{"formula": "Sc2AlN3", "sg": "#11", "xc": "PBEsol", "bulk modulus [GPa]": 222}
{"formula": "K2TiWO6", "sg": "Amm2", "case": "Cl substituting for O (next to 1 W), 1 in 18", "xc": "PBEsol", "lattice constant a [Å]": 7.867, "lattice constant b [Å]": 5.752, "lattice constant c [Å]": 5.746, "mean distance from the doped site to its nearest neighbour [Å]": 2.529, "change in volume per atom [%]": 5.045}
{"formula": "Si3C2Ge", "sg": "#156", "case": "germanium-site antimony (Sb_Ge), 1 in 4", "xc": "r²SCAN", "density of states within about 0.4 eV of the Fermi level [states/eV per atom]": 0.184}
{"formula": "GeSb2Se4", "sg": "R-3m", "case": "(11-20) surface, 5.7 Å film", "xc": "PBEsol", "remark": "doubtful: the cell's symmetry or starting geometry may have kept it from a lower structure", "density of states within about 0.2 eV of the Fermi level [states/eV per atom]": 0.443}